* IrPS (P213): MS0 calculated minimum direct band gap 2.841 eV
* Cs2GeF2Cl4 (I4/mmm): DD-RSH-CAM calculated minimum direct band gap 7.163 eV
* CsGeO6I (P312): DFT-HSE06 calculated minimum direct band gap 4.849 eV, direction-averaged hole mass mh (harmonic mean) 2.293 mₑ
* Na2PdO2 (Cmc2_1): DFT-PBEsol calculated minimum direct band gap 1.903 eV